Hf(Zr)[0] (next to 6 Se) in HfZrSe3Te (No. 12) (36-atom supercell) was studied in HISS, where its calculated width of the largest electronic gap close to E_F equals 0.675 eV and its calculated gap between the highest occupied and lowest unoccupied levels equals 0.675 eV.
ScPt2Zn (P63/mmc) was studied in SCAN+rVV10, where its density of electronic states g(E) within roughly 0.4 eV on either side of the Fermi level equals 0.389 states/eV per atom.